Simulation summary

* metal-insulator-metal structure with Ru(0001) electrodes and an amorphous HfO₂ dielectric, O atom (bonded to 3 Hf at 2.01 to 2.14 Å; 5.0 Å into the amorphous HfO2 from the electrode's outer plane) in a stack: r2SCAN ΔSCF (remark: atoms' shifts narrowly missed their lab check; one small model of the interface; the stack has a lower, rebuilt form; the oxide's binding energies are probably too high) O 1s core-electron binding energy (CEBE) from the Fermi level, with one-line calibration to experiment 530.35 eV
* Si₀.₅Ge₀.₅(100)(2×1) surface with one hydrogen atom bonded to each end of every dimer, O atom (in C2H2F3O2; bonded to C, and to Si of the surface) of reacted CF3COOH (turned into C2H2F3O2 (with H from the slab, on Si)), coverage 0.82 × 10¹⁴ cm⁻²: HSE06 ΔSCF on r2SCAN+rVV10 geometries (remark: one random arrangement of the alloy; other products may be lower) E_B(O 1s) (adsorbate-free surface E_vac = 0, calibrated to one experimental line) 536.82 eV
* (101) surface of α-cristobalite SiO₂ with a single-silanol density of 4.9 nm⁻², O atom (in C8H13HfO; bonded to C and Hf; accepting an H bond from O) of the adsorbed product of the step O-H* + Hf(MeCp)2Me(OMe) → O-Hf(MeCp)Me(OMe)* + MeCpH, coverage 0.61 × 10¹⁴ cm⁻²: r2SCAN ΔSCF on r2SCAN+rVV10 geometries (remark: its lab check passed, but had no case like this; the product may have lower forms) E_B(O 1s) (adsorbate-free surface E_vac = 0, calibrated to one experimental line) 537.22 eV, oxygen 1s core-electron binding energy shift (ΔCEBE) from the same level in the substrate -0.75 eV, O 1s initial-state shift vs. the substrate line -0.15 eV, relaxation contribution to the O 1s chemical shift with respect to the substrate peak -0.60 eV
* amorphous HfO2 with 6.7 OH per nm², surface O atom (bonded to H and 2 Hf; donating an H bond to O; 2.6 Å below the surface's top heavy atom): r2SCAN ΔSCF on r2SCAN+rVV10 geometries (remark: its lab check passed, but had no case like this; one small patch, and a learned potential made the glass) O 1s ionization potential (IP, relative to vacuum, aligned to one experimental line) 535.39 eV, oxygen 1s core-electron binding energy shift (ΔCEBE) from the same level in the substrate 1.04 eV, O 1s initial-state shift vs. the substrate line 0.34 eV, relaxation contribution to the O 1s chemical shift with respect to the substrate peak 0.70 eV
* O-precovered Ru(0001) (0.25 ML, hcp sites, 2×2), surface O atom (bonded to 3 Ru, and to Ga of the adsorbate; level with the adsorbate-free surface's top heavy atom) beside intact adsorbed GaEt3, coverage 0.99 × 10¹⁴ cm⁻²: PBEsol ΔSCF on r2SCAN+rVV10 geometries (remark: its lab check passed, but had no case like this; at best metastable, as a reacted form is lower) O 1s core-level binding energy (CLBE, Fermi-level reference, aligned to one measured peak) 530.85 eV
* bare a-InGaZnO₄, surface O atom (bonded to Ga and In, and to Zn of the adsorbate; 1.0 Å below the adsorbate-free surface's top heavy atom; one of 2 alike) beside reacted ZnEt2 (split into C2H5Zn (on O) and C2H5 (on In)), coverage 0.86 × 10¹⁴ cm⁻²: PBEsol ΔSCF on r2SCAN+rVV10 geometries (remark: its lab check passed, but had no case like this; one small patch, and a learned potential made the glass; other products may be lower) E_B(O 1s) (adsorbate-free surface E_vac = 0, calibrated to one experimental line) 535.94 eV, oxygen 1s core-electron binding energy shift (ΔCEBE) from the same level in the substrate -0.14 eV
* TiN(111) with a complete O monolayer at the would-be N positions and 1/3 ML of H bound to O, surface O atom (bonded to 3 Ti; accepting an H bond from N; 0.1 Å below the adsorbate-free surface's top heavy atom) beside reacted NEt3 (turned into C6H16N (with H from the slab, with no bond to the surface)), coverage 1.08 × 10¹⁴ cm⁻²: RPBE ΔSCF on r2SCAN+rVV10 geometries (remark: its lab check passed, but had no case like this; an idealized termination; other products may be lower; the hole is probably overscreened in this small cell) O 1s core-level binding energy (CLBE, Fermi-level reference, aligned to one measured peak) 530.34 eV
* bare, unpassivated (0001) surface of the α polymorph of Al₂O₃, O atom (in CHO2; bonded to C, and to Al of the surface) of reacted HCOOH (split into CHO2 (on Al) and H (on O)), coverage 0.73 × 10¹⁴ cm⁻²: HSE06 ΔSCF on r2SCAN+rVV10 geometries (remark: other products may be lower) E_B(O 1s) (adsorbate-free surface E_vac = 0, calibrated to one experimental line) 537.22 eV, oxygen 1s core-electron binding energy shift (ΔCEBE) from the same level in the substrate 1.99 eV
* p(2×2)-O/Ir(111) (0.25 ML, fcc hollow), surface O atom (bonded to H, and to Si of the adsorbate; 2.0 Å above the adsorbate-free surface's top heavy atom) beside reacted SiH2Cl2 (split into ClHSi (on Ir and O), OH (with O from the slab, with no bond to the surface) and Cl (on Ir)), coverage 0.98 × 10¹⁴ cm⁻²: r2SCAN ΔSCF on r2SCAN+rVV10 geometries (remark: its lab check passed, but had no case like this; other products may be lower) O 1s core-level binding energy (CLBE, Fermi-level reference, aligned to one measured peak) 531.23 eV
* monoclinic HfO2(010) between W(110) electrodes with 5.6 more O per nm², O atom (bonded to 4 Hf at 2.12 to 2.25 Å; 4.4 Å into the monoclinic HfO2(010) from the electrode's outer plane) in a stack: r2SCAN ΔSCF (remark: atoms' shifts narrowly missed their lab check; one small model of the interface; the oxide's binding energies are probably too high) O 1s core-electron binding energy (CEBE) from the Fermi level, with one-line calibration to experiment 531.42 eV
* MIM structure with a monoclinic HfO₂(010) dielectric, TiN(001) electrodes and 3.7 × 10¹⁴ cm⁻² of excess O, O atom (bonded to 1 Ti at 1.82 Å and 1 Hf at 1.95 Å with an angle of 119°; 1.9 Å into the monoclinic HfO2(010) from the electrode's outer plane) in a stack: PBEsol ΔSCF on r2SCAN geometries (remark: atoms' shifts narrowly missed their lab check; one small model of the interface; the oxide's binding energies are probably too high) O 1s core-electron binding energy (CEBE) from the Fermi level, with one-line calibration to experiment 530.02 eV
* hydroxylated (0001) surface of wurtzite ZnO with 5.6 bridging OH groups per nm², surface O atom (bonded to Zn, and to Hf of the adsorbate; accepting an H bond from O; 0.5 Å above the adsorbate-free surface's top heavy atom) beside the adsorbed product of the step O-H* + Hf(NMe2)4 → O-Hf(NMe2)3* + HNMe2, coverage 0.92 × 10¹⁴ cm⁻²: r2SCAN ΔSCF on r2SCAN+rVV10 geometries (remark: its lab check passed, but had no case like this; the slab has an unscreened polarization field; the slab's own field lowers the top's lines by roughly 0.2 eV against the substrate's; the product may have lower forms) E_B(O 1s) (adsorbate-free surface E_vac = 0, calibrated to one experimental line) 532.48 eV, oxygen 1s core-electron binding energy shift (ΔCEBE) from the same level in the substrate -0.79 eV, O 1s initial-state shift vs. the substrate line -0.96 eV
* clean m-ZrO₂(1̄11), surface O atom (bonded to 2 Zr, and to Zr of the adsorbate; 0.1 Å above the adsorbate-free surface's top heavy atom) beside reacted Zr(NMe2)4 (split into C6H18N3Zr (on O and Zr) and C2H6N (on Zr)), coverage 0.75 × 10¹⁴ cm⁻²: PBEsol ΔSCF on r2SCAN+rVV10 geometries (remark: its lab check passed, but had no case like this; other products may be lower) E_B(O 1s) (adsorbate-free surface E_vac = 0, calibrated to one experimental line) 535.18 eV, oxygen 1s core-electron binding energy shift (ΔCEBE) from the same level in the substrate -0.16 eV
* Mo(110) surface with a 1/2 ML (2×1) oxygen overlayer in threefold sites, O atom (bonded to C, and to 2 Mo of the surface) of intact adsorbed MeCHO, coverage 0.89 × 10¹⁴ cm⁻²: PBEsol ΔSCF on r2SCAN+rVV10 geometries O 1s core-level binding energy (CLBE, Fermi-level reference, aligned to one measured peak) 531.38 eV
* hexagonal La₂O₃(0001) hydroxylated to 10.0 OH groups/nm², surface O atom (bonded to H and 3 La, and to Hf of the adsorbate; donating an H bond to N; 0.1 Å below the adsorbate-free surface's top heavy atom) beside the adsorbed product of the step O-H* + Hf(NMe2)4 → O-Hf(NMe2)3* + HNMe2, coverage 0.83 × 10¹⁴ cm⁻²: PBEsol ΔSCF on r2SCAN+rVV10 geometries (remark: its lab check passed, but had no case like this; one of several forms of this termination; the surface is metastable, as it has a lower form; the product may have lower forms; a little less sure, as it converged slowly) E_B(O 1s) (adsorbate-free surface E_vac = 0, calibrated to one experimental line) 534.18 eV
* hydroxyl-terminated beta-Ga₂O₃ (010) surface carrying 5.8 OH/nm² at terminal sites and 5.8 OH/nm² at bridging sites, O atom (in ClMoO2; bonded to Mo) of the adsorbed product of the step O-H* + MoO2Cl2 → O-MoO2Cl* + HCl, coverage 0.73 × 10¹⁴ cm⁻²: r2SCAN ΔSCF on r2SCAN+rVV10 geometries (remark: its lab check passed, but had no case like this; the product may have lower forms) E_B(O 1s) (adsorbate-free surface E_vac = 0, calibrated to one experimental line) 536.15 eV, oxygen 1s core-electron binding energy shift (ΔCEBE) from the same level in the substrate 0.41 eV, O 1s initial-state shift vs. the substrate line 1.00 eV, relaxation contribution to the O 1s chemical shift with respect to the substrate peak -0.59 eV